Calculations on strontium squarate in I-4m2 with PBEsol, on the structure from r²SCAN, of the electrons alone, at long wavelengths yield a PBEsol refractive index of 1.743 and a Δn (PBEsol) of 0.404.
Calculations on Cs2SiSb2 in Ibam with PBEsol, on the structure from r²SCAN+rVV10, of the electrons alone, at long wavelengths yield a PBEsol refractive index of 2.732 and a Δn (PBEsol) of 0.781.